Simulation summary

Formula & Symmetry & Functional & Shear modulus μ [GPa] & Tensile modulus [GPa] & Poisson's ratio σ & Calculated density [g/cm^3] & Modulus of hydrostatic compression [GPa] & Ranganathan–Ostoja-Starzewski anisotropy index \\
\hline
Th5Sn3 & P63/mcm & r²SCAN & 38.1 & 97.9 & 0.29 & 10.1 & 75.7 & 0.23 \\
Be$_3$(PO$_4$)$_2$ & No. 15 & r²SCAN & 74.0 & 182 & 0.23 & 2.87 & 110 & 0.34 \\
MgZrSe$_3$ & No. 11 & r²SCAN+rVV10 & 26.5 & 67.3 & 0.27 & 4.87 & 47.9 & 0.83 \\
ZrZn$_3$ & No. 194 & r²SCAN & 42.8 & 114 & 0.33 & 7.45 & 112 & 0.63 \\
Sr$_3$N$_2$ & No. 167 & r²SCAN & 27.1 & 70.3 & 0.30 & 4.29 & 57.6 & 0.19 \\
SrNiCuZn & No. 160 & r²SCAN & 27.6 & 72.3 & 0.31 & 5.75 & 60.4 & 2.1 \\
La$_5$YMg$_4$ & No. 123 & r²SCAN & 19.9 & 49.8 & 0.25 & 4.49 & 33.5 & 2.5 \\
TaPd$_2$Pt$_5$ & No. 139 & r²SCAN & 76.8 & 208 & 0.36 & 18.5 & 241 & 0.86 \\
CaAl$_3$Si & No. 107 & r²SCAN & 19.6 & 53.3 & 0.36 & 2.47 & 60.5 & 1.1 \\
Y$_4$Ga$_2$N & No. 139 & r²SCAN & 42.1 & 107 & 0.27 & 5.18 & 76.8 & 0.74 \\
Ca2N2S & C2/c & r²SCAN & 32.4 & 83.2 & 0.28 & 2.68 & 63.8 & 0.97 \\
ordered Hf$_{0.25}$Zr$_{0.75}$Co$_2$ & No. 160 & r²SCAN & 80.6 & 209 & 0.30 & 9.21 & 170 & 0.16 \\